DFT results

- gas-phase reaction HCOOH → HCO + OH: a collision-limit estimate on CCSD(T)//PBE0-D3(BJ) with Lindemann falloff (remark: not checked against measurements) log10 of an upper bound on the rate constant in s⁻¹ at 300 °C, in 100 Pa of N2 -26.8
- the gas-phase reaction AlBr2Cl → AlBrCl + Br: a collision-limit estimate on ωB97M(2)//PBE0-D3(BJ) with Lindemann falloff (remark: not checked against measurements) log10 of an upper bound on the rate constant in s⁻¹ at 300 °C, in 100 Pa of N2 -23.6